First-principles data

crystal; theory; result
MeNHGeMe3 precursor at a temperature of 200 °C; B3LYP-D3(BJ) saddle energies with OrbMol vibrations in transition-state theory and a hole-coating simulation; "log10 of the exposure that coats the hole, in Pa·s 4.34; log10 of the slower surface's coated share -9.04"
GeMe3(NMe2), 150 °C; B3LYP-D3(BJ) saddle energies with OrbMol vibrations in transition-state theory and a hole-coating simulation; log10 of the exposure that coats the hole, in Pa·s 3.39
(dimethylamino)silane at 200 °C; B3LYP-D3(BJ) saddle energies with OrbMol vibrations in transition-state theory and a hole-coating simulation; log10 of the exposure that coats the hole, in Pa·s 4.37
SiH(NMe2)3, 140 °C; B3LYP-D3(BJ) saddle energies with OrbMol vibrations in transition-state theory and a hole-coating simulation; "log10 of the exposure that coats the hole, in Pa·s 6.13; log10 of the slower surface's coated share -8.45"
SiCl₄ (150 °C); B3LYP-D3(BJ) saddle energies with OrbMol vibrations in transition-state theory and a hole-coating simulation; "log10 of the exposure that coats the hole, in Pa·s 6.06; log10 of the slower surface's coated share -4.44"
GeMe2(OMe)2, 430 °C; B3LYP-D3(BJ) saddle energies with OrbMol vibrations in transition-state theory and a hole-coating simulation; "log10 of the exposure that coats the hole, in Pa·s 5.29; log10 of the slower surface's coated share -1.44"
GeH2Me(NMe2), 100 °C; B3LYP-D3(BJ) saddle energies with OrbMol vibrations in transition-state theory and a hole-coating simulation; log10 of the exposure that coats the hole, in Pa·s 2.42
SiH₂Cl₂ (160 °C); B3LYP-D3(BJ) saddle energies with OrbMol vibrations in transition-state theory and a hole-coating simulation; log10 of the exposure that coats the hole, in Pa·s 1.67
GeHMe(CF)(OMe), 250 °C; B3LYP-D3(BJ) saddle energies with OrbMol vibrations in transition-state theory and a hole-coating simulation; log10 of the exposure that coats the hole, in Pa·s 7.32